Simulation summary

Crystal & Symmetry & Case & Theory & Mean LTC at room temperature and 50 nm grain size from BTE calculations in r2SCAN with a Hubbard U correction after changing one element's atomic mass [W m⁻¹ K⁻¹] \\
\hline
O8 Ti1 W3 & Pm, No. 6 & temperature: 300, grain: 50, mass of: Ti, mass: 183.8 & Boltzmann equation in r2SCAN+U, with Ti's mass set to 183.8 & 2.77 \\